DFT results

| Formula | System | Method | Remark | Result |
|---|---|---|---|---|
| α-AlF₃(11-20) surface | ligand transfer F* + SiCl2(CH3)2 → Cl* + SiFCl(CH3)2, which hands Cl to a top Al atom (originally bonded to 5 F), simulation cell with a 1.39 nm² cross-section parallel to the surface | r2SCAN+rVV10 | - | r(Cl-Al) at the TS, bond formed 2.22 Å; r(Si-F) at the TS, bond formed 1.81 Å; interatomic Si-Cl distance in the activated complex (bond cleaved by the reaction) 2.56 Å; interatomic F-Al distance in the activated complex (bond cleaved by the reaction) 1.85 Å; lower limit of the imaginary vibrational frequency at the transition state 103 cm⁻¹ |
| fluorinated α-Al₂O₃(0001), θ(F) = 10.2 nm⁻² | ligand transfer F* + BCl3 → Cl* + BFCl2, which hands Cl to a top Al atom (originally bonded to 2 O and 2 F), simulation cell with a 1.37 nm² cross-section parallel to the surface | r2SCAN+rVV10 | the starting site has a lower form | r(Cl-Al) at the TS, bond formed 2.17 Å; r(B-F) at the TS, bond formed 1.43 Å; interatomic B-Cl distance in the activated complex (bond cleaved by the reaction) 2.45 Å; interatomic F-Al distance in the activated complex (bond cleaved by the reaction) 1.95 Å; lower limit of the imaginary vibrational frequency at the transition state 98 cm⁻¹ |